{"formula": "Cu", "sg": "Fm-3m", "case": "Ni-H pair (Ni on Cu's site and interstitial H), 108-site supercell", "xc": "DFT (r2SCAN)", "remark": "not checked against measurements; only an order of magnitude, with no vibrational entropy", "log10 of the equilibrium association constant K = [XY]/([X][Y]) in dilute solution at 100 °C (pair and free-solute concentrations per host atom)": 3.3, "log10 of the equilibrium association constant K = [XY]/([X][Y]) in dilute solution at 400 °C (pair and free-solute concentrations per host atom)": 2.3}
{"formula": "Co", "sg": "Fm-3m", "case": "Cu-O pair (Cu on Co's site and interstitial O), 108-site supercell", "xc": "RPBE on rescaled r2SCAN geometries", "remark": "not checked against measurements; only an order of magnitude, with no vibrational entropy", "log10 of the equilibrium association constant K = [XY]/([X][Y]) in dilute solution at 100 °C (pair and free-solute concentrations per host atom)": 1.9, "log10 of the equilibrium association constant K = [XY]/([X][Y]) in dilute solution at 400 °C (pair and free-solute concentrations per host atom)": 1.4}